Calculated properties

Formula; System; Method; Remark; Mean energy of the second-lowest majority-spin Ce f level in the conduction band (above the valence band edge) [eV]; Bottom of the second-lowest majority-spin Ce f level in the conduction band (above the valence band edge) [eV]; Top of the second-lowest majority-spin Ce f level in the conduction band (above the valence band edge) [eV]; Filling of the second-lowest majority-spin Ce f level in the conduction band [%]; Share on Ce of the second-lowest majority-spin Ce f level in the conduction band [%]
α-Ga₂O₃ (R-3c) doped with Ce on 6.25% of the Ga sites (2.6×10²¹ cm⁻³); periodic array of neutral dopants, at the undoped r2SCAN lattice, no spin-orbit coupling; r2SCAN; "not checked against measurements; dopant states pin the Fermi level, so the carrier count is an estimate"; 5.75; 5.19; 6.09; 0.0; 92